DFT (r2SCAN) gives a threefold-coordinated As with a dangling bond (bonded to three Ga) near the HfO2/GaAs(110) interface (1.2 Å into the GaAs from interface 2, the lower (110) face of GaAs against HfO2, total charge 0, reaction: As• + HF → As-F + H) (remark: one path at one site in one model; the dangling bond's spin starts on another atom; the released atom ends up bonded, not free; an end point may not be fully relaxed; the path dips below its start; the reactants have a lower arrangement; not checked against measurements) an energy of the initial state relative to the neutral dangling bond alone and HF in the gas of 0.21 eV.
hybrid DFT (HSE06) predicts that a Ga dangling bond (backed by two As and one O) near the interface of Al2O3 on Ga-terminated GaAs(001) (0.8 Å into the GaAs from interface 1, the upper cation-terminated (001) face of GaAs against Al2O3, total charge 0, reaction: among the atoms of Ga• + HF, a step that breaks As-Ga, Al-O and F-H and forms Al-F) (remark: one path at one site in one model; an end point may not be fully relaxed; not checked against measurements) has an energy of the initial state relative to the neutral dangling bond alone and HF in the gas of 0.15 eV and an energy of the final state relative to the neutral dangling bond alone and HF in the gas of -0.80 eV.
RPBE gives a Si dangling bond (backed by three Si, a model of the Pb1 centre) near the interface of SiO2 on Si(001) (model 2) (1.1 Å into the Si from interface 2, total charge 0, reaction: Si• + HF → Si-F + H) (remark: one path at one site in one model; the released atom ends up bonded, not free; an end point may not be fully relaxed; not checked against measurements) an energy of the initial state relative to the neutral dangling bond alone and HF in the gas of 0.37 eV and an energy of the transition state relative to the neutral dangling bond alone and HF in the gas of 1.50 eV.